Calculated properties

DFT (LDA) gives tetragonal TiHfSi2S8 [I-4m2] an electron effective mass of 1.64 mₑ.